{"compound": "NaAgGa2Se4", "space_group": "I-42m", "method": "MACE-MPA-0 (machine-learned potential)", "lowest q = 0 optical phonon frequency ν_opt (minus sign if imaginary) [cm⁻¹]": 43.16}
{"compound": "TiV2W", "space_group": "Immm", "method": "MACE-MPA-0 (machine-learned potential)", "lowest q = 0 optical phonon frequency ν_opt (minus sign if imaginary) [cm⁻¹]": 163.2}